- NaPb2LaSnSe5 [R3m], (0001) surface plane: r2SCAN surface energy σ 0.24 J/m^2
- YCBr [C2/m]: isotropic Eliashberg theory in r2SCAN isotropic Migdal–Eliashberg critical temperature 6.1 K; vs experiment: superconducting temperature 5 K
- SrFe3NiP12 [R-3]: r2SCAN with spin-orbit coupling E_inv (r2SCAN, negative for inverted bands) -0.30 eV
- LiAgSb [F-43m], (111) surface plane: r2SCAN surface energy σ 0.56 J/m^2